## Ge2 Sn1 Te2 Ti1 [P4mm, No. 99], uniaxial strain ε = +2.4% along [001]
LDA results
remark: without LO-TO splitting
highest-frequency Γ mode without LO–TO splitting: 211 cm⁻¹